At the DD-PBE0 on HSE06 geometries level, the $\mathrm{W_{Hf}}$–$\mathrm{Y_{Hf}}$ pair in monoclinic hafnium(IV) oxide (charge -1, spin 1, about C1 symmetry, nucleus: Y with 7 O at 2.17 to 2.36 Å, part of the defect, 3.31 Å from the atom with the most spin) (remark: hardly checked against measurements for such a metal; the isotropic part lacks core polarization) shows a ⁸⁹Y isotropic hyperfine coupling constant of -1.39 MHz and an anisotropic ⁸⁹Y hyperfine parameter b (A∥ = a + 2b) of -0.15 MHz.